Computed values

- restructured bare (001) surface of monoclinic HfO2 following exchange of 0.9 oxygen atoms per nm² for 2 Cl apiece, simulation cell with a 1.05 nm² cross-section parallel to the surface: r2SCAN+rVV10 (remark: from a provisional projection) arithmetic mean of the Cl-Hf ICOHP over added Cl atoms bonded to 2 Hf -3.29 eV, avg. Cl-Hf bond order from ICOBI, added Cl on 2 Hf 0.47